First-principles data

ditungsten nitride (space group P-31m), biaxially strained by +1% in the (0001) plane | r2SCAN meta-GGA | mean density of states in a window of roughly ±0.2 eV centred on EF: 0.459 states/eV per atom
HgGeO3 (space group R32), biaxially strained by -2% in the (0001) plane | WC (remark: doubtful) | mean density of states in a window of roughly ±0.2 eV centred on EF: 0.041 states/eV per atom
B2 AuZn (space group Pm-3m), at 15 GPa | GGA-PBEsol | mean density of states in a window of roughly ±0.2 eV centred on EF: 0.221 states/eV per atom | average Fermi velocity: 15.42 10⁵ m/s | m.p.: 1308 K [expt.: AuZn (Pm-3m) at ambient pressure: melting point 760 °C]
Ti2ScYO6 (space group P-3m1), using the YScAl2O6 cell parameters | GGA-PBEsol | mean density of states in a window of roughly ±0.2 eV centred on EF: 0.450 states/eV per atom | spin polarization near the Fermi level: 41.07 % | largest local magnetic moment (spin contribution): 0.320 μB
SnPdRhTi (space group F-43m), under an applied pressure of 15 GPa | GGA-PBEsol | mean density of states in a window of roughly ±0.2 eV centred on EF: 0.830 states/eV per atom | average Fermi velocity: 2.579 10⁵ m/s
In2CuAgPt4 (space group P4/mmm), -3% [110] uniaxial strain | GGA-PBEsol | mean density of states in a window of roughly ±0.2 eV centred on EF: 0.246 states/eV per atom
PtPdRu2Si4 (space group Pm), on the lattice of PtPdNi2Si4 | GGA-PBEsol | mean density of states in a window of roughly ±0.2 eV centred on EF: 0.604 states/eV per atom
NbScSe4 (space group P-6m2), biaxially strained by +2.4% in the (0001) plane | r2SCAN meta-GGA | mean density of states in a window of roughly ±0.2 eV centred on EF: 1.118 states/eV per atom